DFT results

amorphous Ga2O3, O atom (bonded to 3 Ga; 2.81 Å from the defect) at an O vacancy holding one H (charge +1; as H on metal; the missing O was bonded to 3 Ga; nearest metals Ga at 1.9 Å, Ga at 1.9 Å, Ga at 2.2 Å, Ga at 3.2 Å and Ga at 3.4 Å) by r2SCAN (remark: such values missed their lab check; a learned potential made the glass) → NQCC C_Q for ¹⁷O 5.11 MHz, asymmetry parameter η of the electric field gradient tensor 0.35
amorphous In-Ga oxide (In:Ga = 1:1), O atom (bonded to 1 In and 2 Ga; 2.88 Å from the defect) at interstitial H (charge -1; as a hydroxyl; nearest metals Ga at 2.3 Å, In at 2.6 Å, In at 2.7 Å, Ga at 2.7 Å and Ga at 2.7 Å) by LAK on r2SCAN geometries (remark: such values missed their lab check; a learned potential made the glass; metals trap two of the electrons, and in HSE06 such forms are almost never as stable as charge +1; includes a lasting rearrangement of the glass) → NQCC C_Q for ¹⁷O 5.79 MHz
Ga-Zn-O in the amorphous phase (Ga:Zn at. ratio 1:1), O atom (bonded to 1 Ga and 3 Zn; 3.36 Å from the defect) at an O vacancy holding two H (charge +2; as one H on metal and a hydroxyl; the missing O was bonded to 1 Ga and 2 Zn; nearest metals Ga at 1.7 Å, Zn at 2.1 Å, Zn at 2.1 Å, Zn at 2.9 Å and Zn at 3.8 Å) by LAK on r2SCAN geometries (remark: such values missed their lab check; a learned potential made the glass) → NQCC C_Q for ¹⁷O 3.08 MHz
Ga-Zn-O in the amorphous phase (Ga:Zn at. ratio 2:1), O atom (bonded to 2 Ga and 1 Zn; 2.80 Å from the defect) at interstitial H (charge -1; as a hydroxyl; nearest metals Ga at 2.4 Å, Zn at 2.5 Å, Ga at 2.7 Å, Zn at 2.8 Å and Ga at 2.9 Å) by HSE06 on r2SCAN geometries (remark: such values missed their lab check; a learned potential made the glass; metals trap two of the electrons; includes a lasting rearrangement of the glass) → NQCC C_Q for ¹⁷O 4.85 MHz
amorphous 4:1:1 indium-gallium-zinc oxide, O atom (bonded to 3 In; to 4 In without the defect; 2.91 Å from the defect) at interstitial H (charge -1; as H on metal; nearest metals In at 1.9 Å, In at 2.0 Å, In at 2.7 Å, In at 2.9 Å and In at 3.5 Å) by HSE06 on r2SCAN geometries (remark: such values missed their lab check; a learned potential made the glass; usually not the lowest form at this charge) → NQCC C_Q for ¹⁷O 4.63 MHz
amorphous 3:1:1 indium-gallium-zinc oxide, O atom (bonded to 1 In, 1 Ga and 2 Zn; to 2 In, 1 Ga and 2 Zn without the defect; 2.71 Å from the defect) at interstitial H (charge -1; as a hydroxyl; nearest metals Ga at 2.4 Å, Zn at 2.5 Å, In at 2.6 Å, In at 2.8 Å and In at 2.9 Å) by LAK on r2SCAN geometries (remark: such values missed their lab check; a learned potential made the glass; it may ionize in a larger cell; metals trap two of the electrons, and in HSE06 such forms are almost never as stable as charge +1; includes a lasting rearrangement of the glass) → NQCC C_Q for ¹⁷O 2.24 MHz
In-Zn-O in the amorphous phase (In:Zn at. ratio 1:2), O atom (bonded to 2 In and 2 Zn at 2.01 to 2.17 Å), melt-quench model no. 6, without defects by HSE06 on r2SCAN geometries (remark: such values missed their lab check; a learned potential made the glass) → NQCC C_Q for ¹⁷O -1.25 MHz
In-Ga-O in the amorphous phase (In:Ga at. ratio 3:1), O atom (bonded to 2 In and 1 Ga; 2.36 Å from the defect) at an O vacancy (charge +2; the missing O was bonded to 3 In and 1 Ga; nearest metals In at 2.1 Å, Ga at 2.4 Å, In at 2.5 Å, In at 2.7 Å and Ga at 3.3 Å) by LAK on r2SCAN geometries (remark: such values missed their lab check; a learned potential made the glass) → NQCC C_Q for ¹⁷O 4.64 MHz
Ga-Zn-O in the amorphous phase (Ga:Zn at. ratio 1:2), O atom (bonded to 2 Ga and 2 Zn at 1.85 to 2.25 Å), melt-quench model no. 6, without defects by r2SCAN (remark: such values missed their lab check; a learned potential made the glass) → NQCC C_Q for ¹⁷O -2.58 MHz, asymmetry parameter η of the electric field gradient tensor 0.65
In-Ga-O in the amorphous phase (In:Ga at. ratio 1:2), O atom (bonded to 1 In and 2 Ga; 3.37 Å from the defect) at an O vacancy holding one H (charge +1; as H on metal; the missing O was bonded to 1 In and 2 Ga; nearest metals Ga at 1.9 Å, In at 2.2 Å, Ga at 2.3 Å, Ga at 3.1 Å and Ga at 3.7 Å) by r2SCAN (remark: such values missed their lab check; a learned potential made the glass) → NQCC C_Q for ¹⁷O 5.49 MHz, asymmetry parameter η of the electric field gradient tensor 0.10
Ga-Zn-O in the amorphous phase (Ga:Zn at. ratio 5:1), O atom (bonded to 2 Ga and 1 Zn; 3.47 Å from the defect) at interstitial H (charge -1; as a hydroxyl; nearest metals Ga at 2.3 Å, Ga at 2.4 Å, Ga at 2.6 Å, Ga at 2.7 Å and Zn at 3.1 Å) by HSE06 on r2SCAN geometries (remark: such values missed their lab check; a learned potential made the glass; metals trap two of the electrons) → NQCC C_Q for ¹⁷O 6.37 MHz
low-density a-InGaZnO₄ (ρ = 5.53 g/cm³), O atom (bonded to 2 In and 1 Zn; 3.16 Å from the defect) at an O vacancy holding two H (charge 0; as two H on metals; the missing O was bonded to 3 In and 1 Ga; nearest metals Ga at 1.9 Å, In at 2.3 Å, In at 2.4 Å, In at 2.8 Å and Zn at 3.3 Å) by HSE06 on r2SCAN geometries (remark: such values missed their lab check; a learned potential made the glass; includes a lasting rearrangement of the glass) → NQCC C_Q for ¹⁷O 5.67 MHz
amorphous 1:1:4 indium-gallium-zinc oxide, O atom (bonded to 1 In, 1 Ga and 2 Zn; 2.32 Å from the defect) at an O vacancy holding one H (charge -1; as H on metal; the missing O was bonded to 2 Ga and 2 Zn; nearest metals Zn at 1.3 Å, Ga at 1.9 Å, Ga at 2.4 Å, Zn at 2.5 Å and Zn at 2.9 Å) by HSE06 on r2SCAN geometries (remark: such values missed their lab check; a learned potential made the glass; metals trap two of the electrons, and in HSE06 such forms are almost never as stable as charge +1) → NQCC C_Q for ¹⁷O -2.20 MHz
amorphous 1:2:1 indium-gallium-zinc oxide, O atom (bonded to 1 In and 2 Ga; 3.59 Å from the defect) at an O vacancy (charge 0; the missing O was bonded to 1 In, 1 Ga and 1 Zn; nearest metals Ga at 1.7 Å, Zn at 1.7 Å, In at 2.9 Å, Ga at 3.1 Å and Ga at 3.2 Å) by r2SCAN (remark: such values missed their lab check; a learned potential made the glass; includes a lasting rearrangement of the glass) → NQCC C_Q for ¹⁷O 4.68 MHz, asymmetry parameter η of the electric field gradient tensor 0.06
amorphous 1:1:2 indium-gallium-zinc oxide, O atom (bonded to 2 In and 1 Ga; 3.70 Å from the defect) at an O vacancy with one H 2.4 Å away (charge -1; as H on metal; the missing O was bonded to 1 In, 1 Ga and 2 Zn; the metals nearest to the vacant site are Zn at 1.5 Å, Zn at 1.6 Å, In at 2.0 Å, Ga at 3.0 Å and Ga at 3.6 Å) by HSE06 on r2SCAN geometries (remark: such values missed their lab check; a learned potential made the glass; it may ionize in a larger cell; metals trap two of the electrons, and in HSE06 such forms are almost never as stable as charge +1; includes a lasting rearrangement of the glass) → NQCC C_Q for ¹⁷O 5.38 MHz
In-Zn-O in the amorphous phase (In:Zn at. ratio 2:1), O atom (bonded to 3 In; to 2 In and 1 Zn without the defect; 3.57 Å from the defect) at an O vacancy holding one H (charge +1; as H on metal; the missing O was bonded to 3 In and 1 Zn; nearest metals In at 2.3 Å, In at 2.4 Å, In at 2.4 Å, Zn at 2.7 Å and In at 2.9 Å) by LAK on r2SCAN geometries (remark: such values missed their lab check; a learned potential made the glass; the structure isn't a minimum in HSE06; includes a lasting rearrangement of the glass; the sign means little, as η is near 1) → NQCC C_Q for ¹⁷O 3.70 MHz